Co5Ge (space group R32)
functional: DFT-r2SCAN
mean atomic volume: 11 A^3/atom

SrSiB2O6 (space group P1)
functional: DFT-HSE06
calculated smallest direct gap: 7.42 eV
calculated band gap with SOC: 7.31 eV

Cs3SI (space group Pnma)
functional: DFT-r2SCAN
density: 3.37 g/cm3
formation energy with respect to competing phases: 55 meV atom⁻¹
atomisation energy per atom: 2.65 eV/atom

chalcopyrite MgGeSb2
functional: r2SCAN+rVV10
mean atomic volume: 31 A^3/atom

SiSeF8 (space group I-4)
functional: r2SCAN+rVV10
formation energy from the elements: -2.6 eV/atom

Co2FeGa (space group Cmcm)
functional: revTPSS
total magnetic moment per atom: 1.2 μ_B/atom
experimental value: Co2FeGa (Fm-3m): saturation moment per atom = 1.29 μB

dimolybdenum pentoxide (space group C2/m)
functional: r2SCAN+U
density: 4.68 g/cm3

In4WO5 (space group I-4)
functional: DFT-r2SCAN
formation energy from the elements: -1.4 eV/atom

rutile iron difluoride (space group P42/mnm)
functional: r2SCAN+U
K0: 108 GPa
experimental value: bulk modulus = 99.6 GPa (rutile, isothermal, converted from adiabatic, ultrasonic)

AuRhGe2S6 (space group P21/c)
functional: r2SCAN+rVV10
formation energy from the elements: -0.4 eV/atom

Ca3TiO5 (space group P-1)
functional: DFT-r2SCAN
total magnetic moment per atom: 0.0 μ_B/atom

beta-niobium hemicarbide, (10-10) facet
functional: DFT-r2SCAN
E_surf: 3.1 J/m²